tetragonal NbCoLiO₄ (P4₁22, no. 91)
functional: r²SCAN+U
largest atomic magnetic moment: 2.51 Bohr magnetons
μ_0M_s: 0.00 T
min(E_non-FM) − EFM: -6 meV per magnetic atom

CdFe2SiN4 (Pmn21)
functional: r2SCAN meta-GGA
largest atomic magnetic moment: 3.44 Bohr magnetons
μ_0M_s: 0.00 T
min(E_non-FM) − EFM: -464 meV per magnetic atom